Computed values

When a neutral Te vacancy (site 4 of 8) in WMo2VTe8 [P3m1] (36-atom cell, from the pure elements) is calculated with r2SCAN (remark: doubtful: it includes the strain energy of another functional's geometry), the formation enthalpy is 1.8 eV.